DFT results

crystal; symmetry; system; functional; remark; highest Γ-point phonon frequency [cm⁻¹]
SrZrSb; I4/mmm; -; HSE06; without LO-TO splitting; 207
Hf2AgNi; Amm2; -; PBEsol; without LO-TO splitting; 199
ZrVW2; P4/mmm; -; HSE12; without LO-TO splitting; 304
Ga2SSe2; Cc; -; PBEsol; without LO-TO splitting; 379
Mg2GaSi; Amm2; [100] axis strained uniaxially by -1.5%; r2SCAN; without LO-TO splitting; 348
VNO2F6; Cmmm; under 4 GPa pressure; vdW-DF2; without LO-TO splitting; 2198
TiPdPtGa; F-43m; using the TiPdNiGa cell parameters; MACE-MPA-0 (machine-learned potential); without LO-TO splitting; 226
Au2Cd; Immm; -; r2SCAN; without LO-TO splitting; 125
Ni2CuAl; I4/mmm; -; PET-OMat-S (machine-learned potential); without LO-TO splitting; 324
MgScPt; Cmcm; -3% biaxial strain in the (001) plane; r2SCAN; without LO-TO splitting; 366
MnNi2Ga; Fm-3m; -; HSE12s; "doubtful; without LO-TO splitting"; 248
Zn3Al2S5Se; R3; -1% isotropic strain within the (0001) plane; PBEsol; without LO-TO splitting; 433
In3Al2AsSb4; R3m; (0001) biaxial strain, ε∥ = -1.5%, ε⊥ = 0; PBEsol; without LO-TO splitting; 354
Cu2NiSiSe2Te2; C2; -; PET-OMat-S (machine-learned potential); without LO-TO splitting; 338
ZnHgTi2O6; R3; +1.2% uniaxial strain along [0001]; PBEsol; without LO-TO splitting; 673
HfCu4Au; F-43m; -; MACE-MPA-0 (machine-learned potential); without LO-TO splitting; 301